Calculated properties

## SiCO4 (space group P1)
DFT (r2SCAN) results
conduction-band effective mass: 0.60 m_0

## Ca2SSe (space group R-3m), +0.75% biaxial strain in the (0001) plane
DFT (r2SCAN) results
lowest zone-centre optic mode frequency (negative when imaginary): 148.6 cm⁻¹
κl,avg (300 K): 9.407 W m-1 K-1
lattice thermal conductivity κ⊥ (normal to c) at 300 K: 9.509 W m-1 K-1
κph ∥ c at 300 K: 9.202 W m-1 K-1
Tr(κL)/3 at 300 K with zero isotopic mass variance: 9.968 W m-1 K-1

## magnesium monoxide (space group P4_2/mnm), -1.5% uniaxial strain along [110]
rigid-ion Morse (force field) results
strain energy: 0.699 meV per atom
axial stress under uniaxial loading (tensile positive): -1.151 GPa

## HfPdAgIn (space group F-43m)
DFT (PBEsol) results
DOS within ~0.2 eV of EF: 0.378 states/eV per atom
mean magnitude of the group velocity on the Fermi surface: 5.536 10⁵ m/s
polycrystalline shear modulus in the Voigt-Reuss-Hill approximation: 31.47 GPa
aggregate Young's modulus Y (VRH): 88.04 GPa
elastic stiffness coefficient c11: 153.8 GPa
elastic stiffness coefficient c12: 140.2 GPa

## Sr2IrZnC (space group P4/mmm)
r2SCAN+SOC results
DOS within ~0.2 eV of EF: 0.466 states/eV per atom

## Cd2PdPtH8 (space group C2/m)
DFT (r2SCAN) results
crystallographic density Dx: 7.406 g/cm³
average nearest-neighbor distance: 1.709 angstrom
a-axis length: 8.992 angstrom
length of lattice vector b: 4.666 angstrom
cell length c: 6.006 angstrom
lattice angle β of the conventional cell: 108.0 degrees

## Hg3ZnSe4 (space group R3m)
MACE-MPA-0 (machine-learned potential) results
lowest zone-centre optic mode frequency (negative when imaginary): 18.73 cm⁻¹

## Sn8PbSi (space group I-4)
DFT (r2SCAN) results
DOS within ~0.2 eV of EF: 0.031 states/eV per atom

## Hg4Be3Se2Te5 (space group R3m)
PBE0+SOC results
cell volume per atom: 27.7 Å³ per atom

## K2Na2TiTe4 (space group C222), +2% biaxial strain in the (100) plane, other dimensions held
DFT (PBEsol) results
remark: without LO-TO splitting
ω_max(Γ): 285 cm⁻¹

## MgY2Cd (space group P4mm)
DFT (r2SCAN) results
room-temperature resistivity: 40.8 uOhm cm

## IrPt2Fe (space group Pmmm)
hybrid DFT (HSE06) results
remark: not the ground state
magnetic moment: 1.39 μB/atom

## CsRbSnBrCl3I2 (space group C2)
TASK results
conduction-band effective mass: 0.77 m_0

## NbN2F4 (space group P-1)
rVV10 results
cell volume per atom: 16.7 Å³ per atom

## Pb3SnO6 (space group R-3)
DFT (LDA) results
elastic stiffness coefficient c13: 55.58 GPa
elastic stiffness coefficient c33: 177.6 GPa
elastic stiffness coefficient c44: 56.85 GPa
polycrystalline Poisson's ratio ν (Hill average): 0.282
longitudinal wave speed cL in a polycrystal: 4.303 km/s
speed of sound (shear waves, polycrystal): 2.371 km/s

## Zr3AuAl3Si2 (space group P-62m)
DFT (PBEsol) results
DOS within ~0.2 eV of EF: 0.602 states/eV per atom
polycrystalline shear modulus in the Voigt-Reuss-Hill approximation: 53.06 GPa
aggregate Young's modulus Y (VRH): 141.1 GPa
elastic stiffness coefficient c11: 188.7 GPa
elastic stiffness coefficient c12: 122.3 GPa
elastic stiffness coefficient c13: 103.8 GPa